r2SCAN+rVV10 gives C4H10CaN2O10 (C2/c) a field gradient Vzz (Ca) of 1.85 ×10²¹ V/m², a field gradient's asymmetry (Ca) of 0.85, a quadrupole coupling size (Ca) of 1.82 MHz, a highest NQR line (Ca) of 0.360 MHz, a field gradient Vzz (N) of 0.57 ×10²¹ V/m² and a field gradient's asymmetry (N) of 0.12.